Computed values

* ScZr4N4 (C2/m), (31-2) surface: r2SCAN work function 2.7 eV
* Co2 Fe7(01-13) slab (P-3m1): r2SCAN work function 4.9 eV
* Hf2GaN (P63/mmc), (10-10) surface: r2SCAN work function 3.7 eV
* PuNi3-type NdIr$_3$(10-11) slab: r2SCAN work function 3.2 eV